Simulation summary

## InAuSe2 in #166
r²SCAN results
mass density: 7.07 g/cm3
energy above the lowest-energy combination of other phases: 54 meV/atom
cohesive energy: 3.14 eV/atom

## In7Te in Fm-3m
r2SCAN+rVV10 results
volume: 27 Å³ per atom

## anti-Ruddlesden-Popper Ba4Sb2O in #139, (001) facet
r2SCAN+rVV10 results
surface energy γ: 0.4 J/m²

## NaAl3Si3O11 in P21/c
r²SCAN results
volume: 13 Å³ per atom

## elpasolite GaKRb2F6 in #225
HSE results
calculated band gap E_g: 8.5 eV

## Y2BaO2 in #139
r²SCAN results
mass density: 3.95 g/cm3
energy above the lowest-energy combination of other phases: 77 meV/atom
cohesive energy: 5.70 eV/atom
electronic density of states at the Fermi level N(E_F): 0.50 per eV per atom

## Sr3PN in Pm-3m
HSE results
calculated smallest valence-to-conduction band separation at the same k-point: 1.30 eV

## Ti2Sc2O7 in #12
AFQMC on cohesion (with the RPA's size correction) results
auxiliary-field QMC cohesive energy E_coh: 6.83 eV/atom
relative correlation contribution to the cohesive energy: 36 %